Calculated properties

* ScRh₂PtB (P4/mmm): r²SCAN volume-normalised absorption cross-section of a small spherical particle in water over 400–700 nm 10 μm²/μm³, volume-normalised absorption cross-section of a small spherical particle in water over 700–1350 nm 2.4 μm²/μm³